Simulation summary

a learned potential, at 300 K with vibrations, on a structure that the potential relaxed and DFT didn't predicts that chalcopyrite zinc silicon phosphide has a V(300 K) from an ML potential including phonons of 19.02 Å³ per atom.

a learned potential, at 300 K with vibrations, on a structure that the potential relaxed and DFT didn't predicts that ScAu2Al (space group Fm-3m) has a V(300 K) from an ML potential including phonons of 17.40 Å³ per atom.

a learned potential, at 300 K with vibrations, on a structure that the potential relaxed and DFT didn't predicts that Mg(BF4)F (space group C2/c) has a V(300 K) from an ML potential including phonons of 11.81 Å³ per atom.

a learned potential, at 300 K with vibrations, on a structure that the potential relaxed and DFT didn't gives Ga2Te5 (digallium pentatelluride) (space group I4/m) a V(300 K) from an ML potential including phonons of 30.71 Å³ per atom.